DFT results

LaZn2Al2 (I4/mmm) | r²SCAN | Al 3p orbital occupancy per atom 2.6 | occupied Al 3p band centre relative to EF -2.94 eV
Cr3Al (Immm) | r²SCAN | average partial charge on chromium by Bader partitioning -0.16 e | average partial charge on aluminum by Bader partitioning 0.49 e
Tl6SeS2 (P31m) | r2SCAN+rVV10 | average volume per atom 29.5 Å^3/atom
Pd2Tl (Pnma) | r²SCAN | average interband ε₂ between 800 and 2500 nm 37